DFT results

With LDA, we obtain for chalcopyrite CdSiP2 (under biaxial strain of -1.5% in the (001) plane) a calculated direct gap E_g,dir of 1.390 eV. In the lab, unstrained CdSiP2 (I-42d) shows a smallest direct gap of 2.71 eV (300 K, reflectance spectra). Calculations on AlB2 [P6/mmm] with LDA yield an incompressibility of 200 GPa. When it is measured, the bulk modulus is 170 GPa. With LDA, we obtain for SnTiGe2Te2 [P4mm] (uniaxially strained by +2.4% along [001], zero transverse strain) a frequency of the lowest Γ-point optical mode (negative values denote imaginary frequencies) of 27.82 cm-1. Calculations on AlBAs2 [P-4m2] (ε_[001] = +1.6%, uniaxial) with MS2 yield an atomic volume of 18 Å3/atom. With r2SCAN, we obtain for TaPd2 [Immm] (-2.25% biaxial strain in the (100) plane) a N(E) within ~0.2 eV of E_F of 0.541 states/eV per atom, a ⟨v_F⟩ of 5.023 10⁵ m/s, a ΔE vs. the undeformed cell of 13.24 meV atom⁻¹ and a mean in-plane stress (negative in compression) of -5.455 GPa. Calculations on ordered In0.25Al0.75P0.5Sb0.5 [Cm] (under biaxial strain of -2% in the (001) plane) with r2SCAN yield a frequency of the lowest Γ-point optical mode (negative values denote imaginary frequencies) of 51.56 cm-1. Calculations on In5GaP6 [C222] with r2SCAN+D3(BJ) yield an atomic volume of 24 Å3/atom. Calculations on ordered W1.5Mo0.5Ru [Cmmm] (in the Nb3MoRu2 lattice) with r2SCAN yield a calculated VBM–CBM gap of 0.0 eV. With r2SCAN, we obtain for ZnS [R3m] (in the ZnSe lattice) an average nearest-neighbor distance of 2.452 angstrom and an average of the 4 shortest interatomic distances from the S site of 2.454 angstrom. With rVV10, we obtain for SbP3 [P1] a calculated VBM–CBM gap of 0.0 eV. With HSE06, we obtain for Tl6WO12 [R-3] a calculated VBM–CBM gap of 1.4 eV. With r2SCAN, we obtain for ordered Mg0.75Zn0.25Ge2 [R-3m] a ρ_calc of 4.850 g/cm^3, an average nearest-neighbor distance of 2.625 angstrom, a cell length a of 7.846 angstrom, a unit-cell edge length c of 13.86 angstrom and an average of the 8 shortest interatomic distances from the Zn site of 2.846 angstrom. Calculations on Ba5Te3SSe [Cm] with PET-OMAD-S (machine-learned potential) yield an atomic volume of 38 Å3/atom. Calculations on BaSrGe [F-43m] (in the BaSrSi lattice) with LDA (remark: without LO-TO splitting) yield a highest optical phonon frequency at Γ of 121 cm-1. Calculations on ZrTaSi2 [P21/m] with LDA yield an atomic volume of 16 Å3/atom. Calculations on CuC2N3 [Cmcm] with HSE06+D3 yield a distance from N to its farthest first-shell neighbor of 1.280 angstrom. With r2SCAN, we obtain for HfSiO4 [I-4m2] a ρ_calc of 6.661 g/cm^3, an average nearest-neighbor distance of 1.825 angstrom, a cell length a of 3.718 angstrom, a unit-cell edge length c of 9.761 angstrom and an average of the 6 shortest interatomic distances from the Si site of 1.831 angstrom. In the lab, HfSiO4 (hafnon (zircon type), I41/amd) shows a density of 6.97 g/cm³. With GW (G0W0 from HSE06), we obtain for MgB2GeN4 [I-42m] (-2.4% uniaxial strain along [100]) a calculated VBM–CBM gap of 4.6 eV. With PBEsol, we obtain for BaCa4Cd [P4/mmm] a N(E) within ~0.4 eV of E_F of 1.167 states/eV per atom and a highest Gamma-point phonon wavenumber of the calculated cell of 171.8 cm-1. Calculations on WRu3 [Pmmn] with MACE-MPA-0 (machine-learned potential) yield an atomic volume of 14 Å3/atom. Calculations on CaPdRuSiGe [C2221] with rev-vdW-DF2 yield an incompressibility of 108 GPa. Calculations on CrCo2Al [I4/mmm] with r2SCAN yield a calculated VBM–CBM gap of 0.0 eV. Experimentally, CrCo2Al (L2_1, Fm-3m) has a band gap of 0 eV (metallic, no gap). With r2SCAN, we obtain for ZnIn2O4 [Imma] an E_form of -1.7 eV/atom. Calculations on GaAl2B2N5 [Imm2] with PBEsol yield a frequency of the lowest Γ-point optical mode (negative values denote imaginary frequencies) of 180.0 cm-1, a mean high-frequency relative permittivity of 5.131, a κ_l,avg (300 K) of 53.58 W/(m·K), a lattice thermal conductivity (κ_xx + κ_yy + κ_zz)/3 at 300 K with one isotope per element of 55.79 W/(m·K) and a static refractive index n(0) averaged over directions of 2.265.